{"formula": "CsK4Cl5", "sg": "Immm, No. 71", "xc": "PBEsol", "remark": "without LO-TO splitting", "highest optical phonon frequency at Γ [cm-1]": 176}
{"formula": "MgIn2HfO6", "sg": "R3, No. 146", "xc": "SCAN", "harmonic mean of the directional hole effective masses [mₑ]": 2.506}